Relaxed structures from a DFT study of the reaction O-BEt2* + O3 → O-BEt(OOOEt)* (oxidant's insertion; following O-H* + BEt3 → O-BEt2* + C2H6; the grafted B is bonded to one O of the surface) on α-cristobalite SiO2(101) with 4.9 single silanols per nm²

They can include metastable forms and reference structures, such as a clean host or a free molecule. Learned potentials proposed many of the starting structures, and made any amorphous part.

A slab (BC4H25O64Si32), relaxed in r2SCAN+rVV10 with the first 40 atoms held:
126
Lattice="12.8567 0 0 -2.0524 12.6918 0 0 0 25" pbc="T T F"
H 7.08 2.814 6
H 3.353 5.987 6
H -0.375 9.16 6
H 8.755 12.333 6
H 1.73 0.184 6.474
H 10.859 3.357 6.474
H 7.132 6.53 6.474
H 3.405 9.703 6.474
O 5.86 1.102 7.332
O 2.133 4.275 7.332
O 11.262 7.448 7.332
O 7.535 10.621 7.332
Si 6.589 2.542 7.355
Si 2.862 5.715 7.355
Si -0.866 8.888 7.355
Si 8.264 12.061 7.355
Si 2.254 0.295 7.843
O 9.267 0.518 7.774
Si 11.383 3.467 7.843
O 5.539 3.691 7.774
Si 7.656 6.64 7.843
O 1.812 6.864 7.774
Si 3.929 9.813 7.843
O 10.941 10.037 7.774
O 0 2.816 7.898
O 9.129 5.989 7.898
O 5.402 9.162 7.898
O 1.675 12.335 7.898
Si 5.232 0.017 8.345
O 2.383 1.84 8.29
Si 1.505 3.19 8.345
O 11.512 5.013 8.29
Si 10.634 6.363 8.345
O 7.785 8.186 8.29
Si 6.907 9.536 8.345
O 4.058 11.358 8.29
O 7.806 2.577 8.414
O 4.078 5.75 8.414
O 0.351 8.923 8.414
O 9.481 12.096 8.414
Si 9.108 1.72 8.853
O 10.408 2.677 8.863
Si 5.378 4.894 8.854
O 6.681 5.848 8.863
Si 1.65 8.065 8.85
O 2.951 9.022 8.864
Si 10.776 11.238 8.851
O -0.773 12.188 8.866
O 5.234 0.613 9.85
O 1.528 3.84 9.817
O 10.669 7.01 9.82
O 6.934 10.179 9.821
O 1.456 7.479 10.343
O 10.537 10.671 10.344
O 8.934 1.158 10.356
O 5.194 4.335 10.36
O 0.133 2.122 11.225
O 9.206 5.338 11.212
O 5.452 8.531 11.224
Si 4.608 0.407 11.324
Si 0.865 3.567 11.255
Si 9.992 6.753 11.255
Si 6.258 9.938 11.26
O 1.726 11.707 11.363
O -0.195 4.739 11.594
O 8.97 7.954 11.588
O 5.256 11.155 11.595
O 3.623 1.646 11.654
Si 9.414 1.375 11.89
Si 5.676 4.559 11.892
Si 1.924 7.671 11.881
Si 11.036 10.842 11.873
O -0.355 10.194 12.036
O 10.889 0.77 12.135
O 7.143 3.941 12.138
O 3.404 7.081 12.124
O 9.526 2.941 12.27
O 5.798 6.127 12.264
O 2.018 9.232 12.282
O -1.671 12.397 12.288
O 5.783 0.413 12.435
Si 12.443 1.109 12.377
O 2.029 3.629 12.372
Si 8.691 4.316 12.367
O 11.149 6.758 12.388
Si 4.942 7.492 12.364
O 7.415 9.93 12.389
Si 1.164 10.599 12.398
Si -0.399 5.872 12.736
Si 8.73 9.061 12.748
O 8.365 0.599 12.835
Si 3.356 2.793 12.766
O 0.885 6.85 12.811
O 10.001 10.059 12.841
Si 5.071 12.256 12.777
O 4.624 3.793 12.853
O -0.171 1.817 13.827
O 8.917 5.032 13.818
O 5.129 8.2 13.824
O 1.341 11.208 13.896
H 0.741 1.796 14.152
O 2.96 2.144 14.202
H 9.817 4.978 14.169
O -0.741 5.156 14.159
H 6.029 8.192 14.179
O 8.388 8.316 14.154
H 4.872 10.561 14.211
O 4.925 11.523 14.212
H -0.405 4.263 14.293
H 8.688 7.405 14.253
H 0.072 8.847 14.363
H 3.539 1.487 14.606
B 1.297 10.561 15.118
H 2.322 7.907 15.169
H 4.909 0.252 15.277
C 0.551 9.186 15.287
C 1.47 8.079 15.832
H 0.937 7.132 15.929
H -0.267 9.342 16.004
C 4.424 0.016 16.228
H 3.501 0.595 16.33
H 3.036 10.666 16.335
C 2.08 11.212 16.313
H 1.869 8.343 16.813
H 5.096 0.352 17.018
H 1.606 10.96 17.267

A slab (BC4H25O64Si32), relaxed in r2SCAN+rVV10 with the first 40 atoms held:
126
Lattice="12.8567 0 0 -2.0524 12.6918 0 0 0 25" pbc="T T F"
H 7.08 2.814 6
H 3.353 5.987 6
H -0.375 9.16 6
H 8.755 12.333 6
H 1.73 0.184 6.474
H 10.859 3.357 6.474
H 7.132 6.53 6.474
H 3.405 9.703 6.474
O 5.86 1.102 7.332
O 2.133 4.275 7.332
O 11.262 7.448 7.332
O 7.535 10.621 7.332
Si 6.589 2.542 7.355
Si 2.862 5.715 7.355
Si -0.866 8.888 7.355
Si 8.264 12.061 7.355
Si 2.254 0.295 7.843
O 9.267 0.518 7.774
Si 11.383 3.467 7.843
O 5.539 3.691 7.774
Si 7.656 6.64 7.843
O 1.812 6.864 7.774
Si 3.929 9.813 7.843
O 10.941 10.037 7.774
O 0 2.816 7.898
O 9.129 5.989 7.898
O 5.402 9.162 7.898
O 1.675 12.335 7.898
Si 5.232 0.017 8.345
O 2.383 1.84 8.29
Si 1.505 3.19 8.345
O 11.512 5.013 8.29
Si 10.634 6.363 8.345
O 7.785 8.186 8.29
Si 6.907 9.536 8.345
O 4.058 11.358 8.29
O 7.806 2.577 8.414
O 4.078 5.75 8.414
O 0.351 8.923 8.414
O 9.481 12.096 8.414
Si 9.107 1.719 8.854
O 10.408 2.677 8.863
Si 5.379 4.893 8.853
O 6.681 5.848 8.863
Si 1.65 8.065 8.851
O 2.952 9.021 8.864
Si 10.776 11.237 8.85
O -0.774 12.188 8.865
O 5.243 0.633 9.84
O 1.524 3.833 9.822
O 10.666 7.007 9.822
O 6.934 10.181 9.821
O 1.459 7.478 10.345
O 10.539 10.664 10.341
O 8.93 1.15 10.355
O 5.193 4.331 10.358
O 0.109 2.136 11.239
O 9.22 5.331 11.227
O 5.474 8.515 11.223
Si 4.601 0.402 11.303
Si 0.863 3.57 11.264
Si 9.997 6.751 11.261
Si 6.263 9.931 11.261
O 1.735 11.692 11.288
O 3.604 1.626 11.649
O -0.175 4.759 11.608
O 8.97 7.949 11.598
O 5.248 11.135 11.603
Si 9.406 1.357 11.891
Si 5.677 4.545 11.89
Si 1.933 7.683 11.879
Si 11.043 10.843 11.867
O -0.345 10.199 12.03
O 10.881 0.751 12.138
O 7.147 3.932 12.133
O 3.412 7.091 12.124
O 9.522 2.923 12.273
O 5.795 6.11 12.272
O 2.031 9.248 12.262
O -1.669 12.4 12.27
O 5.767 0.403 12.425
Si 12.433 1.103 12.379
O 2.03 3.615 12.381
Si 8.695 4.303 12.373
O 11.157 6.771 12.39
Si 4.954 7.484 12.366
O 7.423 9.936 12.388
Si 1.178 10.613 12.36
Si -0.387 5.895 12.747
Si 8.736 9.066 12.749
O 8.353 0.577 12.831
Si 3.355 2.773 12.767
O 4.627 3.769 12.845
O 0.896 6.876 12.824
O 10.012 10.059 12.838
Si 5.05 12.243 12.774
O -0.185 1.789 13.839
O 8.917 5.006 13.829
O 5.155 8.193 13.823
O 1.33 11.299 13.818
H 0.726 1.762 14.166
O 2.972 2.125 14.208
H 9.817 4.954 14.18
O -0.736 5.189 14.173
H 6.053 8.159 14.181
O 8.387 8.336 14.161
H 4.957 10.56 14.237
O 4.847 11.516 14.208
H -0.356 4.32 14.342
H 8.726 7.444 14.295
H -0.16 8.922 14.496
H 3.525 1.43 14.581
H 2.347 8.868 14.85
B 1.686 10.953 15.106
H 4.712 0.143 15.542
C 0.283 8.849 15.492
C 1.707 9.441 15.531
H 0.284 7.793 15.769
H 3.059 0.044 16.132
C 1.952 12.174 16.065
H -0.383 9.373 16.182
H 2.126 9.309 16.53
H 3.438 11.36 17.416
C 2.477 11.874 17.465
H 4.673 0.093 18.049
H 1.788 11.232 18.017

A slab (BC4H25O64Si32), relaxed in r2SCAN+rVV10 with the first 40 atoms held:
126
Lattice="12.8567 0 0 -2.0524 12.6918 0 0 0 25" pbc="T T F"
H 7.08 2.814 6
H 3.353 5.987 6
H -0.375 9.16 6
H 8.755 12.333 6
H 1.73 0.184 6.474
H 10.859 3.357 6.474
H 7.132 6.53 6.474
H 3.405 9.703 6.474
O 5.86 1.102 7.332
O 2.133 4.275 7.332
O 11.262 7.448 7.332
O 7.535 10.621 7.332
Si 6.589 2.542 7.355
Si 2.862 5.715 7.355
Si -0.866 8.888 7.355
Si 8.264 12.061 7.355
Si 2.254 0.295 7.843
O 9.267 0.518 7.774
Si 11.383 3.467 7.843
O 5.539 3.691 7.774
Si 7.656 6.64 7.843
O 1.812 6.864 7.774
Si 3.929 9.813 7.843
O 10.941 10.037 7.774
O 0 2.816 7.898
O 9.129 5.989 7.898
O 5.402 9.162 7.898
O 1.675 12.335 7.898
Si 5.232 0.017 8.345
O 2.383 1.84 8.29
Si 1.505 3.19 8.345
O 11.512 5.013 8.29
Si 10.634 6.363 8.345
O 7.785 8.186 8.29
Si 6.907 9.536 8.345
O 4.058 11.358 8.29
O 7.806 2.577 8.414
O 4.078 5.75 8.414
O 0.351 8.923 8.414
O 9.481 12.096 8.414
Si 10.774 11.237 8.849
Si 9.107 1.72 8.853
O 10.408 2.677 8.863
Si 5.379 4.893 8.853
O 6.681 5.848 8.863
Si 1.65 8.066 8.853
O 2.952 9.021 8.864
O -0.774 12.187 8.866
O 5.252 0.63 9.84
O 1.528 3.827 9.825
O 10.67 7.007 9.821
O 6.927 10.181 9.821
O 10.522 10.663 10.337
O 8.934 1.153 10.355
O 5.191 4.328 10.356
O 1.461 7.493 10.353
O 0.119 2.122 11.242
O 9.217 5.325 11.213
O 5.475 8.512 11.228
Si 4.61 0.394 11.301
Si 0.87 3.558 11.268
Si 9.995 6.744 11.256
Si 6.263 9.93 11.265
O 1.745 11.683 11.286
O 3.607 1.617 11.635
O -0.168 4.747 11.613
O 8.967 7.94 11.592
O 5.249 11.132 11.617
Si 9.409 1.361 11.891
Si 5.674 4.539 11.889
Si 1.928 7.689 11.892
Si 11.036 10.829 11.86
O -0.35 10.183 11.993
O 10.882 0.751 12.14
O 7.147 3.93 12.127
O 3.408 7.097 12.134
O 9.527 2.927 12.273
O 5.787 6.104 12.273
O 2.024 9.251 12.295
O -1.672 12.384 12.276
O 5.769 0.398 12.426
Si 12.436 1.092 12.381
O 2.034 3.598 12.391
Si 8.694 4.304 12.365
O 11.153 6.757 12.387
Si 4.953 7.482 12.371
O 7.43 9.933 12.383
Si 1.162 10.615 12.353
Si -0.39 5.884 12.746
Si 8.735 9.053 12.747
O 8.353 0.588 12.832
Si 3.363 2.754 12.762
O 4.629 3.756 12.843
O 0.887 6.874 12.825
O 10.016 10.039 12.839
Si 5.057 12.247 12.785
O -0.177 1.776 13.842
O 8.913 5.02 13.816
O 5.158 8.188 13.827
O 1.279 11.327 13.809
H 0.737 1.759 14.16
O 2.999 2.076 14.197
H 9.81 4.963 14.174
O -0.738 5.181 14.174
H 6.061 8.181 14.175
O 8.378 8.315 14.153
O 4.889 11.539 14.23
H -0.366 4.309 14.341
H 8.692 7.41 14.269
H 4.869 10.577 14.254
H 3.514 1.317 14.491
H 0.166 8.944 14.54
H 2.68 8.608 14.859
B 1.097 10.884 15.105
C 0.697 9.392 15.387
C 1.964 8.561 15.682
H 1.714 7.51 15.838
H 2.29 12.489 15.966
H 2.618 0.037 16.074
H 0.027 9.324 16.25
C 1.352 11.971 16.213
H 2.476 8.917 16.578
C 1.364 11.526 17.674
H 2.185 10.835 17.872
H 0.437 11.015 17.939
H 1.479 12.371 18.354

A slab (BC4H25O64Si32), relaxed in r2SCAN+rVV10 with the first 40 atoms held:
126
Lattice="12.8567 0 0 -2.0524 12.6918 0 0 0 25" pbc="T T F"
H 7.08 2.814 6
H 3.353 5.987 6
H -0.375 9.16 6
H 8.755 12.333 6
H 1.73 0.184 6.474
H 10.859 3.357 6.474
H 7.132 6.53 6.474
H 3.405 9.703 6.474
O 5.86 1.102 7.332
O 2.133 4.275 7.332
O 11.262 7.448 7.332
O 7.535 10.621 7.332
Si 6.589 2.542 7.355
Si 2.862 5.715 7.355
Si -0.866 8.888 7.355
Si 8.264 12.061 7.355
Si 2.254 0.294 7.843
O 9.266 0.518 7.774
Si 11.383 3.467 7.843
O 5.539 3.691 7.774
Si 7.656 6.64 7.843
O 1.812 6.864 7.774
Si 3.929 9.813 7.843
O 10.942 10.037 7.774
O 0 2.816 7.898
O 9.129 5.989 7.898
O 5.402 9.162 7.898
O 1.675 12.335 7.898
Si 5.232 0.017 8.345
O 2.383 1.84 8.29
Si 1.505 3.19 8.345
O 11.512 5.013 8.29
Si 10.634 6.363 8.345
O 7.785 8.186 8.29
Si 6.907 9.536 8.345
O 4.058 11.358 8.29
O 7.806 2.577 8.414
O 4.078 5.75 8.414
O 0.351 8.923 8.414
O 9.48 12.096 8.414
Si 9.109 1.722 8.848
O 10.408 2.679 8.862
Si 5.378 4.89 8.852
O 6.678 5.848 8.863
Si 1.65 8.066 8.856
O 2.953 9.02 8.864
Si 10.777 11.238 8.852
O -0.775 12.19 8.865
O 5.261 0.637 9.834
O 1.527 3.83 9.825
O 10.665 7.015 9.818
O 6.901 10.171 9.829
O 8.941 1.15 10.347
O 5.191 4.294 10.342
O 10.55 10.669 10.347
O 1.461 7.509 10.363
O 0.083 2.163 11.249
O 9.166 5.377 11.212
Si 4.584 0.4 11.276
Si 0.861 3.584 11.268
Si 9.978 6.777 11.251
O 5.441 8.552 11.296
Si 6.244 9.958 11.286
O 1.725 11.686 11.254
O 3.574 1.622 11.589
O -0.161 4.789 11.601
O 8.974 7.994 11.581
O 5.263 11.192 11.635
Si 9.412 1.404 11.874
Si 5.664 4.521 11.876
Si 1.924 7.703 11.905
Si 11.046 10.865 11.875
O 7.139 3.92 12.136
O -0.342 10.23 12.059
O 10.867 0.769 12.162
O 9.549 2.975 12.217
O 5.775 6.094 12.21
O 3.392 7.089 12.155
O 2.032 9.264 12.315
O -1.674 12.427 12.263
O 5.724 0.413 12.423
Si 12.422 1.124 12.389
O 2.024 3.607 12.394
Si 8.681 4.329 12.354
O 11.131 6.772 12.387
Si 4.94 7.464 12.398
O 7.424 9.967 12.392
Si 1.186 10.638 12.371
Si 3.346 2.739 12.741
Si -0.403 5.912 12.744
Si 8.736 9.095 12.745
O 8.324 0.682 12.819
O 4.615 3.739 12.831
O 0.864 6.911 12.839
O 10.007 10.091 12.847
Si 5.044 12.324 12.775
O 8.913 5.013 13.817
O 1.333 11.354 13.827
O -0.192 1.799 13.853
O 5.156 8.055 13.892
H 0.719 1.766 14.177
O 3.003 2.002 14.153
H 9.82 4.971 14.152
O -0.764 5.191 14.16
H 6.071 8.143 14.19
O 8.384 8.351 14.151
O 4.841 11.629 14.219
H 3.366 1.118 14.284
H -0.371 4.329 14.336
H 8.729 7.461 14.283
H 2.004 10.999 14.422
H 7.606 11.597 14.443
H 3.276 9.569 15.209
B 5.611 11.243 15.297
C 7.106 11.717 15.412
H 9.125 0.118 15.543
C 3.428 10.062 16.174
H 2.844 10.988 16.206
H 8.043 10.009 16.381
C 4.909 10.36 16.388
H 5.476 9.421 16.457
C 7.948 11.088 16.521
H 8.957 11.503 16.542
H 3.02 9.403 16.942
H 5.072 10.824 17.369
H 7.505 11.254 17.505

A slab (BC4H25O67Si32), relaxed in r2SCAN+rVV10 with the first 40 atoms held:
129
Lattice="12.8567 0 0 -2.0524 12.6918 0 0 0 25" pbc="T T F"
H 7.08 2.814 6
H 3.353 5.987 6
H -0.375 9.16 6
H 8.755 12.333 6
H 1.73 0.184 6.474
H 10.859 3.357 6.474
H 7.132 6.53 6.474
H 3.405 9.703 6.474
O 5.86 1.102 7.332
O 2.133 4.275 7.332
O 11.262 7.448 7.332
O 7.535 10.621 7.332
Si 6.589 2.542 7.355
Si 2.862 5.715 7.355
Si -0.866 8.888 7.355
Si 8.264 12.061 7.355
Si 2.254 0.294 7.843
O 9.266 0.518 7.774
Si 11.383 3.467 7.843
O 5.539 3.691 7.774
Si 7.656 6.64 7.843
O 1.812 6.864 7.774
Si 3.929 9.813 7.843
O 10.942 10.037 7.774
O 0 2.816 7.898
O 9.129 5.989 7.898
O 5.402 9.162 7.898
O 1.675 12.335 7.898
Si 5.232 0.017 8.345
O 2.383 1.84 8.29
Si 1.505 3.19 8.345
O 11.512 5.013 8.29
Si 10.634 6.363 8.345
O 7.785 8.186 8.29
Si 6.907 9.536 8.345
O 4.058 11.358 8.29
O 7.806 2.577 8.414
O 4.078 5.75 8.414
O 0.351 8.923 8.414
O 9.48 12.096 8.414
Si 9.109 1.722 8.846
Si 5.379 4.892 8.849
O 10.408 2.678 8.863
O 6.679 5.85 8.862
Si 1.65 8.065 8.856
O 2.952 9.021 8.863
Si 10.775 11.236 8.85
O -0.774 12.188 8.866
O 5.242 0.629 9.84
O 1.534 3.82 9.831
O 10.666 7.021 9.816
O 6.909 10.178 9.827
O 8.943 1.149 10.347
O 5.21 4.291 10.338
O 10.531 10.658 10.337
O 1.463 7.493 10.356
O 9.199 5.368 11.213
Si 4.587 0.418 11.297
O 0.102 2.152 11.264
Si 0.875 3.575 11.279
Si 9.993 6.778 11.254
O 5.451 8.568 11.295
Si 6.261 9.967 11.287
O 1.751 11.698 11.34
O 3.596 1.651 11.622
O -0.149 4.779 11.609
O 8.976 7.981 11.596
O 5.277 11.202 11.63
Si 9.438 1.395 11.867
Si 5.699 4.543 11.861
Si 1.942 7.697 11.893
Si 11.058 10.837 11.856
O -0.339 10.175 11.993
O 10.888 0.75 12.143
O 7.166 3.925 12.133
O 3.411 7.075 12.126
O 9.573 2.963 12.22
O 5.816 6.117 12.177
O -1.648 12.399 12.24
O 2.048 9.259 12.285
O 5.754 0.449 12.424
Si 12.446 1.091 12.384
O 2.029 3.599 12.414
Si 8.711 4.322 12.355
O 11.153 6.776 12.382
Si 4.953 7.468 12.384
O 7.441 9.977 12.391
Si 1.163 10.608 12.396
Si -0.384 5.914 12.742
O 8.358 0.671 12.825
Si 3.381 2.782 12.765
O 4.645 3.787 12.827
O 0.891 6.9 12.836
Si 8.745 9.095 12.752
O 10.025 10.079 12.845
Si 5.063 12.336 12.759
O 8.945 4.997 13.821
O -0.183 1.735 13.864
O 5.142 8.037 13.888
O 1.13 11.203 13.895
H 9.858 4.975 14.142
H 0.71 1.647 14.224
O 3.089 2.107 14.214
O -0.756 5.204 14.164
H 6.043 8.22 14.181
O 8.392 8.367 14.164
O 4.94 11.617 14.204
H 8.72 7.471 14.298
H 1.891 11.651 14.291
H -0.319 4.371 14.37
H 3.778 1.559 14.606
H 7.466 12.543 15.062
H 7.752 1.668 15.328
O 3.159 12.575 15.344
B 4.271 11.747 15.39
H 3.728 9.042 15.677
C 9.448 0.392 16.009
H 10.278 1.113 16.001
C 8.146 1.079 16.147
H 5.635 10.475 16.5
C 3.652 9.6 16.611
C 4.601 10.815 16.606
H 2.611 9.903 16.735
H 7.583 12.387 16.826
O 3.565 0.676 16.917
O 2.363 12.517 16.863
H 7.682 1.206 17.116
H 3.898 8.918 17.426
H 4.534 11.342 17.561

A slab (BC4H25O67Si32, net moment 2 μB), relaxed in r2SCAN+rVV10 with the first 40 atoms held:
129
Lattice="12.8567 0 0 -2.0524 12.6918 0 0 0 25" pbc="T T F"
H 7.08 2.814 6
H 3.353 5.987 6
H -0.375 9.16 6
H 8.755 12.333 6
H 1.73 0.184 6.474
H 10.859 3.357 6.474
H 7.132 6.53 6.474
H 3.405 9.703 6.474
O 5.86 1.102 7.332
O 2.133 4.275 7.332
O 11.262 7.448 7.332
O 7.535 10.621 7.332
Si 6.589 2.542 7.355
Si 2.862 5.715 7.355
Si -0.866 8.888 7.355
Si 8.264 12.061 7.355
Si 2.254 0.294 7.843
O 9.266 0.518 7.774
Si 11.383 3.467 7.843
O 5.539 3.691 7.774
Si 7.656 6.64 7.843
O 1.812 6.864 7.774
Si 3.929 9.813 7.843
O 10.942 10.037 7.774
O 0 2.816 7.898
O 9.129 5.989 7.898
O 5.402 9.162 7.898
O 1.675 12.335 7.898
Si 5.232 0.017 8.345
O 2.383 1.84 8.29
Si 1.505 3.19 8.345
O 11.512 5.013 8.29
Si 10.634 6.363 8.345
O 7.785 8.186 8.29
Si 6.907 9.536 8.345
O 4.058 11.358 8.29
O 7.806 2.577 8.414
O 4.078 5.75 8.414
O 0.351 8.923 8.414
O 9.48 12.096 8.414
Si 5.381 4.892 8.846
Si 10.775 11.239 8.85
Si 9.105 1.719 8.85
O 10.408 2.674 8.864
O 6.679 5.852 8.863
Si 1.65 8.066 8.859
O 2.953 9.021 8.864
O -0.773 12.188 8.867
O 5.276 0.654 9.815
O 10.672 7.011 9.818
O 6.877 10.184 9.831
O 1.55 3.786 9.852
O 8.912 1.145 10.347
O 5.213 4.286 10.331
O 10.526 10.68 10.344
O 1.467 7.509 10.366
O 9.227 5.33 11.214
Si 4.605 0.412 11.251
O 0.097 2.111 11.259
Si 0.898 3.518 11.302
Si 10.011 6.745 11.259
O 5.479 8.549 11.318
Si 6.267 9.962 11.312
O 1.774 11.685 11.264
O 3.582 1.629 11.537
O -0.105 4.736 11.646
O 8.988 7.94 11.61
O 5.271 11.162 11.736
Si 9.42 1.36 11.869
Si 5.708 4.523 11.852
Si 1.951 7.696 11.905
Si 11.071 10.827 11.859
O -0.31 10.195 11.956
O 10.875 0.697 12.085
O 7.175 3.905 12.119
O 3.421 7.073 12.125
O 9.581 2.927 12.231
O 5.817 6.091 12.19
O 2.05 9.254 12.323
O -1.646 12.381 12.305
O 5.764 0.484 12.365
Si 12.413 1.063 12.376
Si 8.721 4.288 12.354
O 11.178 6.741 12.377
Si 4.965 7.451 12.399
O 7.482 9.967 12.379
Si 1.199 10.621 12.352
O 2.025 3.477 12.476
Si 3.422 2.703 12.741
O 4.647 3.755 12.801
Si -0.359 5.887 12.758
O 0.906 6.886 12.844
Si 8.767 9.068 12.753
O 10.065 10.031 12.844
Si 5.03 12.35 12.811
O 8.363 0.643 12.852
O 8.942 4.969 13.822
O 1.314 11.256 13.842
O 12.572 1.742 13.853
O 5.15 7.999 13.909
H 0.993 12.155 13.975
H 9.852 4.951 14.149
O 3.32 1.9 14.159
O -0.732 5.19 14.185
H 6.048 8.189 14.206
O 8.411 8.351 14.17
H 0.552 1.591 14.303
H 8.721 7.448 14.298
O 4.753 11.744 14.286
H -0.344 4.326 14.361
H 4.178 1.568 14.486
O 5.869 0.946 15.297
H 5.509 3.585 15.281
B 4.21 12.317 15.408
H 7.176 3.213 15.731
H 4.283 9.527 15.75
H 2.625 10.021 16.021
C 6.142 3.194 16.078
C 5.733 1.791 16.458
C 3.625 10.031 16.457
O 0.636 12.325 16.511
C 4.091 11.469 16.722
H 4.693 1.761 16.797
H 6.053 3.855 16.942
H 5.081 11.444 17.198
H 6.361 1.404 17.264
H 3.599 9.445 17.377
H 3.431 11.952 17.449
O 2.661 0.174 17.588

A slab (BC4H25O67Si32, net moment 2 μB), relaxed in r2SCAN+rVV10 with the first 40 atoms held:
129
Lattice="12.8567 0 0 -2.0524 12.6918 0 0 0 25" pbc="T T F"
H 7.08 2.814 6
H 3.353 5.987 6
H -0.375 9.16 6
H 8.755 12.333 6
H 1.73 0.184 6.474
H 10.859 3.357 6.474
H 7.132 6.53 6.474
H 3.405 9.703 6.474
O 5.86 1.102 7.332
O 2.133 4.275 7.332
O 11.262 7.448 7.332
O 7.535 10.621 7.332
Si 6.589 2.542 7.355
Si 2.862 5.715 7.355
Si -0.866 8.888 7.355
Si 8.264 12.061 7.355
Si 2.254 0.294 7.843
O 9.266 0.518 7.774
Si 11.383 3.467 7.843
O 5.539 3.691 7.774
Si 7.656 6.64 7.843
O 1.812 6.864 7.774
Si 3.929 9.813 7.843
O 10.942 10.037 7.774
O 0 2.816 7.898
O 9.129 5.989 7.898
O 5.402 9.162 7.898
O 1.675 12.335 7.898
Si 5.232 0.017 8.345
O 2.383 1.84 8.29
Si 1.505 3.19 8.345
O 11.512 5.013 8.29
Si 10.634 6.363 8.345
O 7.785 8.186 8.29
Si 6.907 9.536 8.345
O 4.058 11.358 8.29
O 7.806 2.577 8.414
O 4.078 5.75 8.414
O 0.351 8.923 8.414
O 9.48 12.096 8.414
Si 9.104 1.72 8.843
Si 5.38 4.89 8.849
Si 10.775 11.24 8.849
O 10.409 2.672 8.865
O 6.679 5.85 8.864
Si 1.651 8.065 8.86
O 2.954 9.02 8.864
O -0.773 12.187 8.867
O 5.269 0.667 9.812
O 1.565 3.792 9.845
O 10.681 7.004 9.822
O 6.875 10.179 9.835
O 8.894 1.132 10.329
O 5.214 4.276 10.333
O 10.523 10.687 10.346
O 1.469 7.512 10.369
O 9.289 5.27 11.206
O 1.863 11.617 11.233
Si 4.649 0.368 11.262
O 0.173 2.074 11.252
Si 0.946 3.497 11.305
Si 10.046 6.7 11.268
O 5.563 8.466 11.305
Si 6.309 9.9 11.325
O 3.594 1.53 11.634
O 9.008 7.871 11.646
O -0.085 4.687 11.662
Si 9.467 1.304 11.829
O 5.282 11.049 11.818
Si 5.733 4.466 11.855
Si 1.976 7.667 11.905
O -0.274 10.178 11.891
Si 11.1 10.801 11.851
O 10.931 0.646 11.958
O 7.215 3.856 12.079
O 3.453 7.051 12.085
O 9.613 2.861 12.237
O 5.834 6.024 12.234
O 5.846 0.437 12.34
Si 12.447 1.032 12.347
Si 8.761 4.231 12.336
Si 1.227 10.592 12.325
O -1.617 12.343 12.346
O 11.219 6.704 12.379
Si 4.999 7.399 12.394
O 2.065 9.217 12.362
O 7.541 9.93 12.37
O 2.092 3.483 12.45
O 8.458 0.539 12.825
Si 3.442 2.656 12.796
O 4.713 3.658 12.814
Si -0.323 5.845 12.768
O 0.949 6.836 12.844
Si 8.814 9.024 12.767
O 10.124 9.974 12.839
Si 5.09 12.294 12.832
O 12.537 1.752 13.807
O 8.965 4.905 13.809
O 1.299 11.28 13.796
O 5.152 7.977 13.894
H 0.913 12.158 13.894
H 6.711 1.984 14.017
H 9.876 4.9 14.137
O 3.248 1.933 14.235
O -0.698 5.157 14.198
H 6.04 8.158 14.222
O 8.453 8.348 14.201
H -0.299 4.3 14.381
H 8.775 7.455 14.362
O 4.793 11.849 14.356
H 0.244 1.337 14.465
H 4.034 1.609 14.716
C 6.523 2.002 15.091
H 3.021 9.538 15.067
H 5.973 2.921 15.305
B 3.903 12.279 15.317
O 5.632 0.927 15.464
H 8.38 1.052 15.647
H 8.426 2.818 15.617
O -0.784 12.645 15.781
C 7.811 1.954 15.878
H 4.489 9.53 16.017
C 3.433 9.801 16.041
C 3.253 11.286 16.334
H 2.191 11.54 16.425
O 1.988 0.304 16.681
H 2.945 9.179 16.792
H 7.609 1.983 16.95
H 3.67 11.535 17.321
